bare C54-TiSi2(001) versus amorphous SiO2 with 4.1 OH per nm², initial uptake of tricarbonyl(trimethylenemethane)ruthenium after the inhibitor 3-hexyne (100 Pa; a layer with a one-molecule gap in each cell wherever it stays), precursor at 10 Pa / transition-state theory on optB88-vdW//r²SCAN+rVV10 (no better than guessing on published processes) (remark: r2SCAN+rVV10 missed its lab check on sticking probabilities; first steps on ideal surfaces, not a film's selectivity; one patch of a glass that a learned potential made; the limits are for a further step that takes 1 s or no time; the reference surface relaxed to a lower form; the slab has a lower form; this approach missed its lab check on selectivity; uptake on TiSi2(001) is rough) / lower limit of log10(uptake rate on TiSi2(001) / uptake rate on SiO2) at 150 °C 3.6 / lower limit of log10(uptake rate on TiSi2(001) / uptake rate on SiO2) at 250 °C 0.2 / lower limit of log10(uptake rate on TiSi2(001) / uptake rate on SiO2) at 350 °C -2.0 / upper bound on log10(r_TiSi2(001)/r_SiO2) at 150 °C 4.6 / upper bound on log10(r_TiSi2(001)/r_SiO2) at 250 °C 6.9 / upper bound on log10(r_TiSi2(001)/r_SiO2) at 350 °C 8.7